Simulation summary

Crystal	Space group	Functional	Remark	Magnetization M [Bohr magnetons per atom]
MnHg8As7P8	Cm	r²SCAN+rVV10	the magnetic order is undecided	0.20
Ni3PrSb2	C2/m, No. 12	r2SCAN meta-GGA	4f moments left out; the magnetic order is undecided	0.03
Ga8IrSc2	P4/mmm, No. 123	r2SCAN meta-GGA	-	0.00
Ta2Ru	I4/mmm	r2SCAN meta-GGA	-	0.07
GdHgSn2	P4/mmm, No. 123	r2SCAN meta-GGA	-	0.00
CuZr	P21/m, No. 11	r2SCAN meta-GGA	-	0.00
K2Sc3Te6	C2/m, No. 12	r2SCAN meta-GGA	-	0.00
Co2SiO4	Imma	r²SCAN+U	-	0.00
Re	Im-3m	r2SCAN meta-GGA	-	0.00
SiSe	Pmma	r²SCAN+rVV10	-	0.00
Tb2(CN2)3	C2/m	r2SCAN meta-GGA	4f moments left out	0.00
BiTe3Y	R3m, No. 160	rev-vdW-DF2	-	0.00
RbLiMoO4	Cc	r²SCAN+rVV10	-	0.00
Pd4B	C2/c	r2SCAN meta-GGA	-	0.00
Ca4MgO5	I4	r²SCAN+rVV10	-	0.00
B2MnMo	Amm2, No. 38	r2SCAN meta-GGA	-	0.00